At the DFT (PBEsol) level, the band of the twist of CH2 bonded to C and Si (mixed with the rock of CH3 bonded to C; the higher in wavenumber of 2 such; one mode per cell) at the reacting site after the step Si-H* + Si(nPr)Cl3 → Si-Si(nPr)Cl2* + HCl on Si(100)-(2×1):H with one H bonded to each Si of every dimer (cell covering 1.2 square nanometres) (remark: not checked against measurements; the product may have lower forms) shows an out-of-plane IR intensity per cell of 0.4 km/mol. At the RPBE//rev-vdW-DF2 level, surface-bound Al(CH3CH(CH2)CH3)(CH2CHCH2) on CoAl (110), Al/Co-terminated (remark: the same calculation in rev-vdW-DF2 missed its lab check) shows a formation energy relative to Al(s), CH4(g) and H2(g) of 5.32 eV. According to r2SCAN meta-GGA, the As_Si–O_i pair in 4H-CSi (4H structure, charge state -1, at the silicon site coordinated by 4 carbon atoms at 1.88 to 1.89 Å) has a C Bader charge averaged over 2 atoms located 1.7 Å from the center of the defect of -2.17 e, a Si Bader charge averaged over 2 atoms located 2.1 Å from the center of the defect of 2.79 e, a q_Bader(C) for one atom 2.5 Å from the defect center of -2.70 e, a Si Bader charge averaged over 2 atoms located 2.6 Å from the center of the defect of 2.72 e, a q_Bader(C) for one atom 2.7 Å from the defect center of -2.26 e and a q_Bader(C) for one atom 2.8 Å from the defect center of -2.68 e. According to ωB97M-V//ωB97X-D3(BJ), the gas-phase dissociation S(OH)(OiPr) → S(OiPr) + OH (remark: not checked against measurements) has a bond dissociation energy D_0 of 3.12 eV. At the PBE0-D3(BJ)//ωB97X-D3(BJ) level, dissociative electron attachment to gas-phase Zn(SiH3)2 producing Zn(SiH3)⁻ and SiH3 (remark: not checked against measurements) shows an E_th (thermochemical, 0 K) of 1.50 eV. At the ωB97X-D3(BJ) level, gaseous SiMe2(OH) (name: hydroxodimethylsilicon) shows an energy of zero-point vibrations of 2.384 eV. At the r2SCAN-D4//ωB97X-D3(BJ) level, gaseous Si3Cl8 (name: octachlorotrisilane) shows an adiabatic IP of 9.05 eV. According to LAK ΔSCF on r2SCAN geometries, an In atom (with a share of the trapped electrons; neighbours O at 2.11, 2.18, 2.19 and 2.39 Å; nearest metal In at 2.72 Å; 3.56 Å from the defect) at interstitial H (charge -1; as a hydroxyl; nearest metals Ga at 2.4 Å, Zn at 2.6 Å, In at 2.8 Å, Zn at 3.3 Å and Zn at 3.4 Å) in low-density amorphous InGaZnO4 (4.75 g/cm³) (remark: not checked against measurements; a learned potential made the glass; metals trap two of the electrons, and in HSE06 such forms are almost never as stable as charge +1; includes a lasting rearrangement of the glass; without the cell's charged background, about 0.2 eV higher per unit of positive charge) has a core-electron binding energy shift ΔCEBE of In 3d from the In mean in the defect-free film of -0.47 eV. At the LDA on r2SCAN geometries level, slip by 1/2[1-11] on (110) in MoSi2 (I4/mmm) (interplanar spacing 2.26 Å at the slip plane) (remark: not checked against measurements) shows a γ_us (normal and lateral relaxation) of 2118 mJ/m². At the transition-state theory on rev-vdW-DF2//r2SCAN+rVV10 level, HfCl4 adsorbed on a full inhibitor layer of (dimethylamino)trimethylsilane (bound by SiMe3(NMe2) + H* → SiC3H9* + C2H7N; 2.7 per nm²) on amorphous MoO3 with an OH density of 4.1 nm⁻², as a model of native Mo oxide (A = 1.46 nm², P = 10 Pa) (remark: not checked against measurements; one patch of a glass that a learned potential made; with estimated vibrations) shows a log10 θ_eq of the intact molecule at 250 °C, neglecting reactions of -6.4. According to harmonic transition-state theory on optB88-vdW//rev-vdW-DF2, the reaction CH3CO* → CH3C* + O* on Rh(111) precovered with 6.0 CH3C per nm² (1.01 nm² cell) (remark: the same calculation in rev-vdW-DF2 missed its lab check on clean surfaces' barriers) has a log10 k_f(200 °C) in s⁻¹ of -5.8, a log10 k_f(300 °C) in s⁻¹ of -2.6, a log10 k_f(400 °C) in s⁻¹ of -0.4 and a log10 k_b (s⁻¹ per site, unit coverages) at 300 °C of -1.4. At the r2SCAN with spin–orbit coupling level, BaGe12Pt4 (Im-3) (geometry optimized at the r²SCAN level) shows an average Fermi velocity of 4.21 ×10⁵ m/s. According to HSE06 hybrid DFT, F on O's site in β-Ga2O3 (C2/m) (threefold (two octahedral Ga neighbors) O site, charge +1) has a minimum fluorine–gallium separation r_min of 1.94 Å, a k_stretch(F–Ga) for the nearest Ga of 5.1 eV/Å², a F–Ga distance (2nd to 3rd nearest Ga atoms) of 2.18 Å and a F–Ga stretching force constant for the 2nd to 3rd nearest Ga atoms of -0.7 eV/Å². At the HSE06-D3(BJ)//r2SCAN+rVV10 level, the reaction [C2H3O2]* + Hf(MeCp)2Me(OMe) → Me* + [C2H3O2]Hf(MeCp)2(OMe) (Hf(MeCp)2Me(OMe) = methoxo(methyl)bis(methylcyclopentadienyl)hafnium) at a full inhibitor layer of acetic acid (bound by AcOH + NH2* → C2H3O2* + NH3; 4.3 per nm²) on amorphous Si3N4 surface with 4.3 NH2 nm⁻² and 4.3 NH nm⁻² (cell footprint 1.16 nm²) (remark: not checked against measurements; an unconfirmed saddle; its edge-sharing tetrahedra may be unusually reactive; one patch of a glass that a learned potential made; the slab has a lower form) shows an apparent barrier (transition state vs. separated reactants) of 1.97 eV and a transition-state energy relative to the adsorbed state of 2.84 eV. According to r2SCAN+rVV10, the reaction PH2* → PH* + H* (decomposition of an adsorbed fragment; the group's H moves to a surface Ge atom that is three or more bonds from its site, and its P atom bonds to a surface Sn atom that is bonded to its site) at the two atoms of one dimer (Ge-PH2 and Sn-H) on clean Ge(001)-(2×1) apart from the reaction site (cell cross-section 2.56 nm² parallel to the surface) (remark: not checked against measurements) has a reaction energy of 0.05 eV. According to r2SCAN with HSE06 band edges, Y on Zr's site in HfZrO4 (P-1) (an ordered alloy, with the pure elements as reservoirs) (remark: not checked against measurements) has a formation energy with the Fermi level at midgap of 0.81 eV and a favoured charge state with the Fermi energy at the middle of the band gap of -1 e. According to r2SCAN meta-GGA, an O atom (bonded to 3 Ga; 2.90 Å from the defect) at interstitial H (charge -1; as H on metal; nearest metals Ga at 1.7 Å, Ga at 1.8 Å, Ga at 2.3 Å, Ga at 2.8 Å and In at 3.3 Å) in amorphous In-Ga oxide (In:Ga = 1:5) (remark: not checked against measurements; a learned potential made the glass; usually not the lowest form at this charge; without the cell's charged background, about 0.2 eV higher per unit of positive charge; with the core hole its sign may differ) has an O 1s binding energy shift without final-state effects, relative to the O average in the defect-free film of -0.06 eV and an initial-state O 1s core-level binding energy shift relative to the same atom in the defect-free structure of -0.16 eV. According to ωB97M-V//r2SCAN+rVV10, the reaction O-H* + Hf(MeCp)2Me(OMe) → O-Hf(MeCp)2Me* + MeOH (Hf(MeCp)2Me(OMe) = methoxo(methyl)bis(methylcyclopentadienyl)hafnium) at a full inhibitor layer of butylphosphonic acid (bound by BuPO3H2 + OH* → PC4H10O3* + H2O; 3.4 per nm²) on a-SiO2 (4.1 OH/nm²) (cell footprint 1.45 nm²) (remark: not checked against measurements; a higher saddle may lie on the way; a spectator ligand has slipped on or left its metal; an unconfirmed saddle; one patch of a glass that a learned potential made; the slab has a lower form) has an apparent barrier (transition state vs. separated reactants) of 2.05 eV, a transition-state energy relative to the adsorbed state of 3.21 eV and a shift of the transition-state energy by the inhibitor, inhibited less uninhibited surface, each at its best site of 2.97 eV. According to scalar-relativistic r2SCAN, an isolated Br⁰–Kr⁰ atom pair (lowest unrestricted SCF solution located) has a 2M_S at R = 0.3 Å of 1, a 2M_S at R = 0.35 Å of 1, a 2M_S at R = 0.4 Å of 3, a 2M_S at R = 0.45 Å of 1, a 2M_S at R = 0.5 Å of 1 and a 2M_S at R = 0.6 Å of 3. According to HSE06 (partly with r2SCAN force constants) + T-matrix and Boltzmann transport, Sb on Ge's site in rutile GeO2 (P42/mnm) (charge +1, no free-carrier scattering, 1e20 defects/cm³, averaged over directions) (remark: the same calculation in r2SCAN missed its lab check on dopants that give free carriers; the defect's scattering is probably a little low) has a phonon thermal conductivity at room temperature with mean free paths limited to 20 nm by boundary scattering of 14.4 W/m-K, a phonon thermal conductivity at room temperature with mean free paths limited to 100 nm by boundary scattering of 25.5 W/m-K and a phonon thermal conductivity at room temperature with mean free paths limited to 1000 nm by boundary scattering of 38.8 W/m-K. According to r2SCAN with HSE06 band edges, Re_Zr in m-O2Zr (remark: such peaks were too low in GaN) has a free-to-bound emission peak (radiative hole capture, initial q = 0) of 1.79 eV. At the r2SCAN+rVV10 level, a 5-atom Nb cluster on Cu(111) (lowest flat-lying form) shows a shortest Nb-Nb internuclear distance in the cluster of 2.33 Å, a nearest-neighbour distance to surface Cu of 2.55 Å, a cluster charge by Bader (QTAIM) partitioning of 1.68 e, a Σm_Hirshfeld over the cluster atoms (spin only) of 0.0 Bohr magnetons and an energy to detach the cluster from the support with its shape held frozen (positive if bound) of 11.66 eV. At the DD-RSH-CAM level, Si_i in tetragonal perovskite BaO3Ti (remark: the perfect host is probably unstable at 0 K; a further charge may be stable; a lower state may be missing; this method missed its lab check) shows a maximum stable charge state of 4 e and a lower limit of the stable charge states of 0.00 e. At the r2SCAN ΔSCF on r2SCAN+rVV10 geometries level, a surface Zn atom (bonded to 4 O; 1.3 Å below the adsorbate-free surface's top heavy atom; one of 2 alike) beside reacted HBr (split into Br (on Zn) and H (on O)) on hydroxylated wurtzite ZnO(0001) surface with 5.6 OH per nm² in bridge sites (adsorption density 0.92 nm⁻²) (remark: its lab check passed, but had no case like this; the slab has an unscreened polarization field; other products may be lower) shows a Zn 2p3/2 core-level shift from the substrate line (final-state part only) of 0.20 eV. According to B3LYP-D4/C-PCM, the aqueous cleavage of the Si-O bond of Si(OH)2F-OSiH3 (a cluster model of SiO2) by H2O2 (keeping its O-O bond) (3 further explicit waters, etchant at 1 mol/L, associative path) (remark: this method missed its lab check) has a Gibbs free energy increase at 25 °C between the two points that define the ωB97M-V barrier of 76.4 kJ/mol. According to a mean-field microkinetic model on r2SCAN+rVV10//rev-vdW-DF2 (worse than guessing on published processes), the Nb(N(CH3)2)5/purge/SiH2I2/purge thermal ALD process for NbSi2 on NbSi2(10-12) (Si termination) (doses: 10 Pa for 2 s then 100 Pa for 10 s, with 5 s purges) (remark: this model missed its lab check; growth from the precursor alone may be false; the model has no sink for the precursor's carbon, so any that stays limits growth; some by-products' volatility is assumed; saturation is unsure, as dense layers rebuild the surface; no growth of NbSi2, with solid Si3N4 favoured; that may be false, as this functional puts deposition too far uphill) has a net Nb growth per cycle at 100 °C of 0.00 atoms/nm², a net Si growth per cycle at 100 °C of 0.00 atoms/nm², a net Nb growth per cycle at 300 °C of 0.034 atoms/nm² and a net Si growth per cycle at 300 °C of 0.069 atoms/nm². At the LAK on r2SCAN geometries level, Fd-3m Si_(1−x)Sb_x with x = 1.56% (7.7×10²⁰ substitutional Sb atoms per cm³) (periodic dopants in charge state q = 0, undoped lattice parameters from r2SCAN, w/o SOC) (remark: not checked against measurements) shows a Fermi energy measured from the bottom of the conduction band for rigid filling of the undoped host bands with as many electrons of 0.233 eV and a density of states at the Fermi energy for a rigid-band model of the pristine host with equal electron density of 6.1e+21 per eV per cm³. According to ωB97M-V//ωB97X-D3(BJ), the splitting of BaI(g) into atomic barium and atomic iodine (remark: not checked against measurements; the neutral has a lower form) has a bond dissociation energy D_0 of 3.05 eV. According to HISS, an interstitial H atom near the interface of Al2O3 with Al0.25Ga0.75N(0001) (5.0 Å into the Al0.25Ga0.75N from interface 2, the N face, (000-1), of Al0.25Ga0.75N against Al2O3, bonded to 1 Ga + 1 N at charge +1, bonded to 1 Al + 2 Ga at charge -1) (remark: one site in one model; the same calculation in HSE06 missed its lab check) has a thermodynamic charge-state transition energy (+1/-1) from the valence band top of Al0.25Ga0.75N of 3.38 eV. At the DFT-LDA level, HfO2:Si (Pca2₁, Si on 6.25% of cation sites) ((111) film with ε_xx = ε_yy = 0% in the film plane, one quasirandom Hf30Si2O64 supercell, monodomain, index 1 for the long axis, index 3 for the polarization direction relative to fluorite) (remark: not checked against measurements) shows a d33,eff of a clamped film along the film normal of -0.96 pm/V. At the r2SCAN-D4//ωB97X-D3(BJ) level, the gas-phase dissociative ionization e⁻ + Si(OMe)3(StBu) → Si(OMe)2(StBu)⁺ + OCH3 + 2 e⁻ (remark: not checked against measurements) shows an E_th (thermochemical, 0 K) of 10.65 eV. At the r2SCAN with spin–orbit coupling level, GeYZn (P6_3/mmc) (geometry optimized at the r²SCAN level) shows a resistivity–mean free path product for transport along a, constant-λ approximation of 33.9 ×10⁻¹⁶ Ω m², a resistivity–mean free path product for transport along c, constant-λ approximation of 57.2 ×10⁻¹⁶ Ω m² and a resistivity × mean free path (constant MFP, based on direction-averaged conductivity) of 39.2 ×10⁻¹⁶ Ω m².